HSE gives rock-salt HfC in Fm-3m (r2SCAN structure) a Sharvin conductance per unit area through the (001) plane of 0.239 ×10¹⁵ S/m², a Sharvin conductance per unit area through the (110) plane of 0.254 ×10¹⁵ S/m² and a Sharvin conductance per unit area through the (111) plane of 0.267 ×10¹⁵ S/m².

HSE gives CsCl-type ruthenium monosilicide in Pm$\bar{3}$m, no. 221 (remark: not checked against measurements) a Sharvin conductance per unit area through the (001) plane of 0.436 ×10¹⁵ S/m², a Sharvin conductance per unit area through the (110) plane of 0.437 ×10¹⁵ S/m², a Sharvin conductance per unit area through the (111) plane of 0.441 ×10¹⁵ S/m² and a ballistic conductance per area, mean over all planes of 0.437 ×10¹⁵ S/m².

LAK gives Lu$_{3}$Ir$_{3}$Ga$_{8}$ in Immm, no. 71 (r2SCAN structure, axes a < b < c) a Sharvin conductance per unit area through the (001) plane of 0.253 ×10¹⁵ S/m², a Sharvin conductance per unit area through the (100) plane of 0.416 ×10¹⁵ S/m², a Sharvin conductance per unit area through the (010) plane of 0.355 ×10¹⁵ S/m², a Sharvin conductance per unit area through the (110) plane of 0.410 ×10¹⁵ S/m², a Sharvin conductance per unit area through the (101) plane of 0.404 ×10¹⁵ S/m² and a Sharvin conductance per unit area through the (011) plane of 0.341 ×10¹⁵ S/m².

GGA-PBEsol predicts that MgZn2-type HfAl$_{2}$ (r2SCAN structure) has a Sharvin conductance per unit area through the (0001) plane of 0.190 ×10¹⁵ S/m², a Sharvin conductance per unit area through the (10$\bar{1}$0) plane of 0.201 ×10¹⁵ S/m², a Sharvin conductance per unit area through the (11$\bar{2}$0) plane of 0.205 ×10¹⁵ S/m² and a Sharvin conductance per unit area through the (10$\bar{1}$1) plane of 0.204 ×10¹⁵ S/m².

r²SCAN predicts that Y$_{3}$Ni$_{6}$Ga$_{2}$ in Im$\bar{3}$m, no. 229 (r2SCAN structure) has a Sharvin conductance per unit area through the (001) plane of 0.292 ×10¹⁵ S/m², a Sharvin conductance per unit area through the (110) plane of 0.298 ×10¹⁵ S/m² and a Sharvin conductance per unit area through the (111) plane of 0.301 ×10¹⁵ S/m².

r²SCAN predicts that MgIn$_{3}$ in Pm$\bar{3}$m, no. 221 (remark: not checked against measurements) has a Sharvin conductance per unit area through the (001) plane of 0.767 ×10¹⁵ S/m², a Sharvin conductance per unit area through the (110) plane of 0.782 ×10¹⁵ S/m², a Sharvin conductance per unit area through the (111) plane of 0.764 ×10¹⁵ S/m² and a ballistic conductance per area, mean over all planes of 0.774 ×10¹⁵ S/m².

HSE gives Heusler LuPd$_{2}$In in Fm$\bar{3}$m, no. 225 (r2SCAN structure) a Sharvin conductance per unit area through the (001) plane of 0.709 ×10¹⁵ S/m², a Sharvin conductance per unit area through the (110) plane of 0.749 ×10¹⁵ S/m² and a Sharvin conductance per unit area through the (111) plane of 0.791 ×10¹⁵ S/m².

LAK predicts that MgAg$_{2}$In in Fm$\bar{3}$m, no. 225 (r2SCAN structure) (remark: the lattice has imaginary phonons at 295 K in one or more functionals) has a Sharvin conductance per unit area through the (001) plane of 0.605 ×10¹⁵ S/m², a Sharvin conductance per unit area through the (110) plane of 0.602 ×10¹⁵ S/m² and a Sharvin conductance per unit area through the (111) plane of 0.630 ×10¹⁵ S/m².

LAK gives CaPdCd in Pnma, no. 62 (r2SCAN structure, axes b < a < c) a Sharvin conductance per unit area through the (111) plane of 0.513 ×10¹⁵ S/m².

TASK predicts that YNi$_{4}$B in P6/mmm, no. 191 (remark: not checked against measurements) has a Sharvin conductance per unit area through the (0001) plane of 0.628 ×10¹⁵ S/m², a Sharvin conductance per unit area through the (10$\bar{1}$0) plane of 0.327 ×10¹⁵ S/m², a Sharvin conductance per unit area through the (11$\bar{2}$0) plane of 0.330 ×10¹⁵ S/m², a Sharvin conductance per unit area through the (10$\bar{1}$1) plane of 0.476 ×10¹⁵ S/m² and a ballistic conductance per area, mean over all planes of 0.470 ×10¹⁵ S/m².

LAK gives LaRu$_{2}$Si$_{2}$ in I4/mmm, no. 139 (r2SCAN structure) a Sharvin conductance per unit area through the (001) plane of 0.615 ×10¹⁵ S/m², a Sharvin conductance per unit area through the (100) plane of 0.360 ×10¹⁵ S/m², a Sharvin conductance per unit area through the (110) plane of 0.375 ×10¹⁵ S/m², a Sharvin conductance per unit area through the (101) plane of 0.411 ×10¹⁵ S/m² and a Sharvin conductance per unit area through the (111) plane of 0.381 ×10¹⁵ S/m².

GGA-PBEsol predicts that YRu$_{2}$P$_{2}$ in I4/mmm, no. 139 (r2SCAN structure) has a Sharvin conductance per unit area through the (001) plane of 0.571 ×10¹⁵ S/m², a Sharvin conductance per unit area through the (100) plane of 0.419 ×10¹⁵ S/m², a Sharvin conductance per unit area through the (110) plane of 0.399 ×10¹⁵ S/m², a Sharvin conductance per unit area through the (101) plane of 0.452 ×10¹⁵ S/m² and a Sharvin conductance per unit area through the (111) plane of 0.429 ×10¹⁵ S/m².

LAK gives BaAlGe in P$\bar{6}$m2, no. 187 (r2SCAN structure) (remark: the lattice has imaginary phonons at 295 K in one or more functionals) a Sharvin conductance per unit area through the (0001) plane of 0.212 ×10¹⁵ S/m², a Sharvin conductance per unit area through the (10$\bar{1}$0) plane of 0.368 ×10¹⁵ S/m², a Sharvin conductance per unit area through the (11$\bar{2}$0) plane of 0.363 ×10¹⁵ S/m² and a Sharvin conductance per unit area through the (10$\bar{1}$1) plane of 0.327 ×10¹⁵ S/m².

r²SCAN + SOC predicts that T′-La$_{2}$PdO$_{4}$ (r2SCAN structure) (remark: it has a gap, or nearly one, in some functional, so may be no metal) has a Sharvin conductance per unit area through the (001) plane of 0.00490 ×10¹⁵ S/m², a Sharvin conductance per unit area through the (100) plane of 0.194 ×10¹⁵ S/m², a Sharvin conductance per unit area through the (110) plane of 0.191 ×10¹⁵ S/m², a Sharvin conductance per unit area through the (101) plane of 0.185 ×10¹⁵ S/m² and a Sharvin conductance per unit area through the (111) plane of 0.186 ×10¹⁵ S/m².

GGA-PBEsol gives Al2Ti in Cmmm (r2SCAN structure, axes a < c < b) a Sharvin conductance per unit area through the (001) plane of 0.332 ×10¹⁵ S/m², a Sharvin conductance per unit area through the (100) plane of 0.476 ×10¹⁵ S/m², a Sharvin conductance per unit area through the (010) plane of 0.395 ×10¹⁵ S/m², a Sharvin conductance per unit area through the (110) plane of 0.462 ×10¹⁵ S/m², a Sharvin conductance per unit area through the (101) plane of 0.428 ×10¹⁵ S/m² and a Sharvin conductance per unit area through the (011) plane of 0.338 ×10¹⁵ S/m².

LAK predicts that SrAg$_{2}$Si$_{2}$ in I4/mmm, no. 139 (r2SCAN structure) has a Sharvin conductance per unit area through the (001) plane of 0.536 ×10¹⁵ S/m², a Sharvin conductance per unit area through the (100) plane of 0.453 ×10¹⁵ S/m², a Sharvin conductance per unit area through the (110) plane of 0.451 ×10¹⁵ S/m², a Sharvin conductance per unit area through the (101) plane of 0.468 ×10¹⁵ S/m² and a Sharvin conductance per unit area through the (111) plane of 0.456 ×10¹⁵ S/m².

TASK gives Sc$_{2}$RuIn in P4/mmm, no. 123 (remark: not checked against measurements) a Sharvin conductance per unit area through the (001) plane of 0.477 ×10¹⁵ S/m², a Sharvin conductance per unit area through the (100) plane of 0.294 ×10¹⁵ S/m², a Sharvin conductance per unit area through the (110) plane of 0.337 ×10¹⁵ S/m², a Sharvin conductance per unit area through the (101) plane of 0.374 ×10¹⁵ S/m², a Sharvin conductance per unit area through the (111) plane of 0.379 ×10¹⁵ S/m² and a ballistic conductance per area, mean over all planes of 0.408 ×10¹⁵ S/m².

HSE gives SrZnSb$_{2}$ in Pnma, no. 62 (r2SCAN structure, axes b < c < a) (remark: without dispersion, so weakly bound layers or chains may lie too far apart; its Fermi surface is small, so slight doping could change this greatly) a Sharvin conductance per unit area through the (001) plane of 0.0178 ×10¹⁵ S/m², a Sharvin conductance per unit area through the (100) plane of 0.0158 ×10¹⁵ S/m², a Sharvin conductance per unit area through the (010) plane of 0.0181 ×10¹⁵ S/m², a Sharvin conductance per unit area through the (110) plane of 0.0180 ×10¹⁵ S/m², a Sharvin conductance per unit area through the (101) plane of 0.0177 ×10¹⁵ S/m² and a Sharvin conductance per unit area through the (011) plane of 0.0185 ×10¹⁵ S/m².

GGA-PBEsol predicts that spinel copper cobalt sulfide (r2SCAN structure) has a Sharvin conductance per unit area through the (001) plane of 0.337 ×10¹⁵ S/m², a Sharvin conductance per unit area through the (110) plane of 0.363 ×10¹⁵ S/m² and a Sharvin conductance per unit area through the (111) plane of 0.370 ×10¹⁵ S/m².

r²SCAN + SOC gives SrCu4As2 in R-3m (r2SCAN structure) a Sharvin conductance per unit area through the (0001) plane of 0.197 ×10¹⁵ S/m², a Sharvin conductance per unit area through the (10$\bar{1}$0) plane of 0.246 ×10¹⁵ S/m², a Sharvin conductance per unit area through the (11$\bar{2}$0) plane of 0.240 ×10¹⁵ S/m² and a Sharvin conductance per unit area through the (10$\bar{1}$1) plane of 0.250 ×10¹⁵ S/m².

GGA-PBEsol predicts that Sn$_{4}$As$_{3}$ in R$\bar{3}$m, no. 166 (r2SCAN structure) (remark: without dispersion, so weakly bound layers or chains may lie too far apart) has a Sharvin conductance per unit area through the (0001) plane of 0.315 ×10¹⁵ S/m², a Sharvin conductance per unit area through the (10$\bar{1}$0) plane of 0.453 ×10¹⁵ S/m², a Sharvin conductance per unit area through the (11$\bar{2}$0) plane of 0.457 ×10¹⁵ S/m² and a Sharvin conductance per unit area through the (10$\bar{1}$1) plane of 0.450 ×10¹⁵ S/m².

r²SCAN gives TaNiP in Pnma, no. 62 (r2SCAN structure, axes b < a < c) a Sharvin conductance per unit area through the (111) plane of 0.176 ×10¹⁵ S/m².

HSE predicts that NaBa$_{2}$O in Cmme, no. 67 (r2SCAN structure, axes a < c < b) (remark: without dispersion, so weakly bound layers or chains may lie too far apart) has a Sharvin conductance per unit area through the (001) plane of 0.143 ×10¹⁵ S/m², a Sharvin conductance per unit area through the (100) plane of 0.179 ×10¹⁵ S/m², a Sharvin conductance per unit area through the (010) plane of 0.196 ×10¹⁵ S/m², a Sharvin conductance per unit area through the (110) plane of 0.193 ×10¹⁵ S/m², a Sharvin conductance per unit area through the (101) plane of 0.180 ×10¹⁵ S/m² and a Sharvin conductance per unit area through the (011) plane of 0.178 ×10¹⁵ S/m².

r²SCAN predicts that SrRu$_{2}$Ge$_{2}$ in I4/mmm, no. 139 (r2SCAN structure) has a Sharvin conductance per unit area through the (001) plane of 0.237 ×10¹⁵ S/m², a Sharvin conductance per unit area through the (100) plane of 0.283 ×10¹⁵ S/m², a Sharvin conductance per unit area through the (110) plane of 0.289 ×10¹⁵ S/m², a Sharvin conductance per unit area through the (101) plane of 0.293 ×10¹⁵ S/m² and a Sharvin conductance per unit area through the (111) plane of 0.293 ×10¹⁵ S/m².